First-principles data

| compound | symmetry | case | functional | remark | density of states within about 0.2 eV of the Fermi energy [states/eV per atom] |
|---|---|---|---|---|---|
| SrCu₃Ge₂ | C2/m, no. 12 | (100) surface, d_slab = 14.2 Å | DFT-r2SCAN | - | 0.293 |
| Y5Au4Al | P4/mmm | (101) surface, 7.0 Å film | DFT-HSE06 | - | 0.438 |
| Y4CuIn | P21/m | (010) surface, 10.4 Å film | N12 | - | 1.324 |
| Hf₃Ru₂Pd | P4/mmm, no. 123 | - | rev-vdW-DF2 | - | 0.591 |
| Si₅CGe₄ | Cm, no. 8 | (010) surface, d_slab = 5.6 Å | DFT-HSE06 | - | 0.157 |
| TaNiTe₂ | Pmna, no. 53 | two-dimensional structure, thickness of 2 layers | HSE06+D3(BJ) | - | 0.355 |
| BaRhGe3 | I4mm | (100) surface, 6.8 Å film | DFT (LDA) | - | 0.486 |
| ThAsS | P4/nmm | (100) surface, 9.9 Å film | TM | - | 0.461 |
| tin telluride | P6₃/mmc, no. 194 | (10-10) surface, d_slab = 11.2 Å | DFT-r2SCAN | doubtful: this method may have relaxed the cell to another structure than the given one | 0.185 |
| trinickel boride | I-4, no. 82 | (110) surface, d_slab = 11.8 Å | SOGGA | - | 0.807 |
| RhPt₃ | I4/mmm, no. 139 | (100) surface, d_slab = 9.7 Å | DFT-PBEsol | - | 1.810 |
| YGeS | P4/nmm, no. 129 | (100) surface, d_slab = 11.2 Å | DFT-HSE06 | - | 0.248 |